At the rev-vdW-DF2 on r2SCAN+rVV10 geometries level, one Sn atom on free-standing monolayer InSe with one Se vacancy in the upper face (remark: not checked against measurements; assumes that the spin changes freely) shows a penetration barrier through the sheet from the most stable site of 1.98 eV.
According to CCSD(T)//ωB97X-D3(BJ), Cl⁺ fragment ion production via e⁻ + PHCl → PH + Cl⁺ + 2e⁻ in the gas phase (remark: not checked against measurements) has a 0 K thermochemical threshold energy of 16.13 eV.
According to harmonic transition-state theory on optB88-vdW//rev-vdW-DF2, the Cl-transfer step from adsorbed SiClCH3 to the Ir(111) surface, SiClCH3* → SiCH3* + Cl* (remark: the same calculation in rev-vdW-DF2 missed its lab check on barriers) has a log10(k1/s⁻¹), forward step, T = 200 °C of 11.3, a log10(k1/s⁻¹), forward step, T = 300 °C of 11.6, a log10(k1/s⁻¹), forward step, T = 400 °C of 11.8 and a log₁₀(k_−1/s⁻¹), reverse step, per site with θ = 1 for each reacting adsorbate, T = 300 °C of 10.2.
According to DD-PBE0 on HSE06 geometries, the H-Au pair (H_i–Au_Si) in c-Si (charge -1, spin 1/2, about C1 symmetry, nucleus: Si with 3 Si at 2.31 to 2.36 Å, 1 Au at 2.43 Å and 1 H at 2.55 Å, 3.91 Å from the atom with the most spin) (remark: the isotropic part lacks core polarization) has a ²⁹Si isotropic hyperfine coupling constant of -61.9 MHz and an axial spin-dipolar term b of the ²⁹Si A-tensor (A∥ = a_iso + 2b) of -18.2 MHz.
At the optB88-vdW//rev-vdW-DF2 level, the dissociation of adsorbed CH3CCHC(CH3)O into adsorbed CH3CCHC(CH2)O and H on the Co/Si-terminated CoSi(100) surface (remark: the same calculation in rev-vdW-DF2 missed its lab check) shows an energy barrier for the surface reaction from the adsorbed initial state of 0.60 eV.
At the ωB97M-V//ωB97X-D3(BJ) level, the gas-phase dissociative electron attachment e⁻ + TaH2Cl → TaH2 + Cl⁻ (remark: not checked against measurements; a ground state's spin is unsure) shows a 0 K thermochemical threshold energy of 1.68 eV.
According to r2SCAN ΔSCF, an O atom (neighbours In at 2.09 Å (which has 5 O), In at 2.16 Å (6 O), Zn at 2.33 Å (5 O), In at 2.38 Å (6 O); 2.59 Å from the defect) at interstitial H (charge -1; as H on metal; nearest metals Ga at 1.6 Å, Zn at 2.4 Å, In at 2.7 Å, In at 3.3 Å and In at 3.3 Å) in amorphous In-Ga-Zn-O (In:Ga:Zn = 2:1:1) (remark: not checked against measurements; a learned potential made the glass; usually not the lowest form at this charge; without the cell's charged background, about 0.2 eV higher per unit of positive charge) has a ΔBE(O 1s) relative to the O mean in the defect-free film of -0.96 eV.
According to r²SCAN, Ge incorporated on the Cd sublattice (Ge_Cd) in zinc-blende CdS (remark: this charge state isn't settled) has a shortest Ge–S separation, defect charge +2 of 2.26 Å, a displacement of Ge from the lattice site in charge state +2 of 0.01 Å, a shortest Ge–S separation, defect charge +1 of 2.40 Å and a displacement of Ge from the lattice site in charge state +1 of 0.05 Å.
At the RPBE level, a regular Si-N bond near the interface of Si3N4 on Si(001) (0.5 Å into the Si from interface 1, total charge 0, reaction: Si-N + H2O → Si-OH + H-N) (remark: one path at one site in one model; not checked against measurements) shows an energy of the transition state with respect to the neutral site plus free H2O of 1.43 eV and an EFS relative to neutral site + H2O(g) of 0.92 eV.
According to scalar-relativistic r2SCAN, an isolated V⁰–Mn⁰ atom pair (lowest-lying state found, rV(r)/(Z_1Z_2) in atomic units) (remark: not checked against measurements; r2SCAN's free V atom has a configuration that isn't the lowest in CCSD(T)) has a screening function at an interatomic distance of 0.8 Å of 0.0145, a screening function at an interatomic distance of 0.9 Å of 0.00912, a screening function at an interatomic distance of 1 Å of 0.00563, a screening function at an interatomic distance of 1.1 Å of 0.00325, a screening function at an interatomic distance of 1.2 Å of 0.00167 and a screening function at an interatomic distance of 1.3 Å of 0.000692.
According to r²SCAN, Mn at the symmetric tilt GB in hcp Ru with boundary plane (10-13) and tilt axis [1-210] (solute in place of Ru, solute density per area 2.25 nm⁻²) has a minimum Mn-Ru distance of 2.50 Å, a net atomic charge of the Mn solute from Bader analysis of 0.70 e, an expansion normal to the boundary relative to the clean boundary of -0.01 Å and a local magnetic moment on the Mn solute of 3.21 Bohr magnetons.
According to RPBE//rev-vdW-DF2, the reaction SiH4* + Br* → SiH3* + HBr* on W(110) (remark: not checked against measurements) has a reaction energy E_rxn, non-interacting separate adsorbates of 1.98 eV.
At the PBEsol + Boltzmann transport with a constant mean free path level, Zr2Be17 [R-3m] (DFT-r2SCAN optimised crystal structure) (remark: the same calculation in r2SCAN missed its lab check) shows an apparent Hall density at T = 295 K based on the magnitude of the average RH of 11.1 ×10²² cm⁻³ and a μH(295 K) per nm of mean free path of 0.306 cm²/(V s).
According to ωB97X-D3(BJ), gaseous InBr3 (name: indium tribromide) has a vibrational zero-point energy of 0.065 eV.
At the ωB97X-D3(BJ) level, the gas-phase TS connecting the reactants MoO2Br2 and Si(OCH3)(OSiH3)3 with the products MoO2(CH3O)Br and SiBr(OSiH3)3 (singlet path; second reactant: a molecular model of a methoxy group; surface modeled: silica) shows an imaginary frequency magnitude of 49 cm^-1 and a sum of Hirshfeld atomic charges Σq over the fragment from reactant 1 of 0.09 e.
At the HSE06 (relaxed in HSE06) level, Cl on O's site in amorphous InGaZnO4 (at an O site originally bonded to Ga at 1.92 Å, Zn at 1.94 Å, Zn at 1.99 Å, Zn at 2.06 Å, Fermi level at the conduction band minimum, against ½Cl2 and ½O2) (remark: a learned potential made the glass; not checked against measurements; one site in one model) shows a formation energy at charge +1 of 1.70 eV and a formation energy at charge -1 of 4.01 eV.